[r2SCAN] hcp Ru (11-24)[1-100] symmetric tilt grain boundary containing Mo, 1 solute atom per 0.65 nm² (remark: not checked against measurements; the host has moments that may be an artifact): energy change on moving the solute from a substitutional site in bulk Ru to its most stable site on either fracture surface = -0.22 eV
[r2SCAN] W segregant at the Ti-terminated Ru(0001)/TiN(111) coincidence interface, areal solute density 1/1.01 nm⁻², commensurate 16:13 surface cells, θ = 13.9°, ε(TiN) = 0.3%, 0.3% (remark: not checked against measurements; an idealized interface, with no sites tried inside the TiN; the conductor would break within itself first): surface segregation energy E_seg^surf relative to substitution in bulk Ru, solute on the TiN fracture surface (negative if bound) = 3.07 eV
[r2SCAN+rVV10] Cu at the coincidence interface of Ru(0001) with two sheets of graphene, one solute atom per 0.82 nm², matched at 13:16 surface cells, rotated by 13.9°, graphene strained by -1% and -1% (remark: not checked against measurements; an idealized interface, with no sites tried inside the graphene): free-surface segregation energy of a solute from a substitutional site in bulk Ru to the Ru fracture surface (negative if bound) = -1.01 eV